Calculated properties

According to r2SCAN, orthorhombic SnB4S7 in No. 31 has a G of 53.4 GPa, an elastic modulus (E) of 123 GPa, a lateral contraction ratio ν of 0.15, a density ρ of 3.28 g/cc, a bulk modulus of 58.8 GPa and a universal anisotropy index (5G_V/GR + KV/KR − 6) of 0.18.